formula	symmetry	case	theory	remark	result
monoclinic ZrO2	#14	Ca–Ge complex (CaZr–GeZr)	r2SCAN	-	lowest energy found relative to the nearest pair (charge -2, 4.56 Å apart) 0.42 eV
monoclinic HfO2	#14	Nb–vacancy complex (NbHf–VHf)	r2SCAN	Nb_Hf–v_Hf can rearrange into a lower defect	lowest energy found relative to the nearest pair (charge -3, 4.54 Å apart) 0.75 eV
wurtzite GaN	-	Mg–Zn complex (MgGa–ZnGa)	r2SCAN	-	lowest energy found relative to the nearest pair (charge -2, 4.5 Å apart) -0.20 eV